DFT results

The point defect Mo_Zr in C15 ZrCr₂ (sublattice concentration 1/8) was studied in PET-OMAD-S (machine-learned potential), where its substitution energy equals 0.45 eV.
The neutral point defect Hf_Ir in HfZrMoIr [F4̄3m] (32-atom host supercell) was studied in r2SCAN, where its average outward displacement of the defect's nearest neighbors equals 0.086 Å and its maximum host-atom displacement equals 0.090 Å.
GaPb5STe5 [P1] (far pair) was studied in PET-MAD-S 1.6 (machine-learned potential) (remark: doubtful: the cell, or its vacuum, may be too small for this result), where its binding energy E_b of the defect pair (negative for attraction) equals 0.063 eV.
The (001) face of La₂PtN₂ [I4/mmm] (12.6 Å thin film) was studied in HSE12+SOC, where its calculated band-gap energy equals 0.24 eV.